Calculated properties

Au5F21Y2(10-2) surface in P2/c, outermost layer F, subsurface F and F | r²SCAN | surface energy σ: 0.21 J m-2
Be2Se3Zn in Cc, lithium incorporated on the zinc sublattice (Li_Zn) | DD-RSH-CAM | acceptor ionization energy (0/−): 0.10 eV | (0/−) thermodynamic transition level below the conduction band edge: 3.88 eV
Ga2O3, Br_i diffusion, β-phase, singly positive | RPA+ on r2SCAN's orbitals (remark: this method missed its lab check) | energy barrier to migration along [0 1 0]: 0.19 eV
GaLu5S9 in P-1, magnesium incorporated on the gallium sublattice (Mg_Ga) | r2SCAN with HSE06 band edges | ZPL (e⁻ capture at q = 0): 2.12 eV | Franck–Condon relaxation energy on electron trapping by the 0 charge state: 0.63 eV | avg. phonon energy (e⁻ capture at q = 0): 27 meV | lower bound to the Huang-Rhys S factor for electron capture at a centre in charge state 0: 23.9 | configuration-coordinate crossing-point barrier for electron capture by the 0 charge state: 0.87 eV | luminescence peak if a centre of charge 0 captures an electron radiatively: 1.48 eV
BaGeTeO6 in P312, Te vacancy | r2SCAN with HSE06 band edges | E_ZPL (hole capture, initial charge -1): 2.61 eV | relaxation energy for hole capture in charge state -1: 1.46 eV | peak photon energy emitted if hole capture by the -1 charge state is radiative: 1.15 eV | emission FWHM at 300 K for hole capture in charge state -1: 0.68 eV
3R-AgO2Rh, silver antisite on the rhodium site (Ag_Rh) | r2SCAN with HSE06 band edges | no. of unpaired electrons for defect charge +1: 1 | no. of unpaired electrons for defect charge 0: 2 | no. of unpaired electrons for defect charge -1: 1 | no. of unpaired electrons for defect charge -2: 0.00
coldwellite (Ag2Pd3S), (110) surface, outermost layer a half layer of Pd2S2, subsurface Pd | r²SCAN | directionally averaged tensile surface stress: 2.1 N/m
LaCrGe3 in P63/mmc, neutral Cr vacancy, Cr-rich | r²SCAN | formation energy of the unrelaxed defect: 1.00 eV | net moment change: 2.8 μB